Simulation summary

With a mean-field microkinetic model on optB88-vdW//rev-vdW-DF2 (worse than guessing on published processes), we obtain for thermal ALD of W on W(110) using WOCl4 and B2H6 (doses: 10 Pa for 2 s then 100 Pa for 10 s, with 5 s purges) (remark: this model missed its lab check; self-limited growth) a net W atom uptake per ALD cycle at 300 °C of 8.9 atoms/nm² and a net W atom uptake per ALD cycle at 400 °C of 12 atoms/nm².